Calculated properties

| Formula | System | Theory | Remark | Initial-state contribution to the defect-induced Se 3d binding-energy shift of an atom 3.6 Å from the defect's center [eV] | Initial-state contribution to the defect-induced Se 3d binding-energy shift of an atom 3.7 Å from the defect's center [eV] | Initial-state contribution to the defect-induced O 1s binding-energy shift of an atom 3.8 Å from the defect's center [eV] | Initial-state contribution to the defect-induced O 1s binding-energy shift of an atom 3.9 Å from the defect's center [eV] |
|---|---|---|---|---|---|---|---|
| non-crystalline HfO2 on top of a single WSe2 monolayer | O vacancy (charge 0; 1.5 Å into the amorphous HfO2 from the interface; nearest its centre are Hf at 1.9 Å, Hf at 2.0 Å and O at 2.1 Å) in a stack | PBEsol on HSE06+D3(BJ) geometries | atoms' shifts narrowly missed their lab check; one small model of the interface | 0.00 | -0.07 | -0.12 | -0.12 |